First-principles data

crystal; system; method; remark; bond dissociation energy at 0 K [eV]
bond scission in a free Nb(SH)2 molecule to form Nb(SH) and SH; -; CCSD(T)//ωB97X-D3(BJ); not checked against measurements; 3.78
the gas-phase dissociation C3H6 → allyl + H; parent molecule: propene, allyl: allyl radical; CCSD(T)//ωB97X-D3(BJ); not checked against measurements; 3.72
bond scission in a free MoBr(CO)2 molecule to form MoBr(CO) and CO; -; ωB97M-V//ωB97X-D3(BJ); "not checked against measurements; a ground state's spin is unsure"; 1.17
bond scission in a free Si(NH2)3 molecule to form Si(NH2)2 and NH2; -; ωB97M-V//ωB97X-D3(BJ); not checked against measurements; 2.27
the gas-phase dissociation CF3SO3H → CF3SO2 + OH; parent molecule: trifluoromethanesulfonic acid; PBE0-D3(BJ)//ωB97X-D3(BJ); not checked against measurements; 3.61
the gas-phase dissociation TeCl(SMe) → Te(SMe) + Cl; -; r2SCAN-D4//ωB97X-D3(BJ); not checked against measurements; 2.60
bond scission in a free Fe(C2H4)(CO)4 molecule to form Fe(C2H4)(CO)3 and CO; -; B2GP-PLYP-D3(BJ)//ωB97X-D3(BJ); "not checked against measurements; the double hybrid and the other functionals disagree; a ground state's spin is unsure; spin-contaminated"; 3.40
gas-phase dissociation AlMe(nPr) → AlMe + nPr; -; r2SCAN-D4//ωB97X-D3(BJ); not checked against measurements; 1.75
the gas-phase dissociation Rh(SiH3)(CO)2 → Rh(CO)2 + SiH3; -; CCSD(T)//ωB97X-D3(BJ); not checked against measurements; 3.01
the gas-phase dissociation Mg(NHMe)2 → Mg(NHMe) + NHMe; -; r2SCAN-D4//ωB97X-D3(BJ); not checked against measurements; 2.87
unimolecular decomposition of CFCl(g) to CF(g) and Cl(g); -; B2GP-PLYP-D3(BJ)//ωB97X-D3(BJ); not checked against measurements; 3.28
gas-phase dissociation HfI(NMe2)2 → HfI(NMe2) + NMe2; -; ωB97M-V//ωB97X-D3(BJ); not checked against measurements; 3.90